Computed values

| Crystal | Case | Functional | Intrinsic atomic orbital charge on Ir [e] | Mean intrinsic atomic orbital charge per Cl ligand [e] | Mean intrinsic atomic orbital charge per water ligand [e] | Intrinsic atomic orbital charge on the most positive H [e] | Spin population on Ir |
|---|---|---|---|---|---|---|---|
| aqueous [IrCl2(H2O)4]²⁺ | octahedral, doublet | ωB97M-V/SMD//B3LYP-D4 with no outer waters | 1.50 | -0.32 | 0.28 | 0.468 | 0.71 |